Calculated properties

Task: estimate the LAK on r²SCAN geometries result for cubic BN (F-43m) doped with Ge on 3.12% of the N sites (2.7×10²¹ cm⁻³) (periodic array of neutral dopants, at the undoped r2SCAN lattice, site symmetry 3m, no spin-orbit coupling) (remark: not checked against measurements; another form is close in energy, and other methods may prefer it).
Answer: CBM weight on Ge 3.9 % and conduction band edge spin splitting (minority minus majority) 0.045 eV

Task: estimate the LAK on r²SCAN geometries result for germanium-doped InAlP2 (P-4m2) with [Ge_In] = 1.4×10²¹ cm⁻³ (12.5% of that sublattice) (ordered alloy, periodic array of neutral dopants, at the undoped r2SCAN lattice, no spin-orbit coupling) (remark: not checked against measurements).
Answer: CBM weight on Ge 9.7 % and conduction band edge spin splitting (minority minus majority) 0.055 eV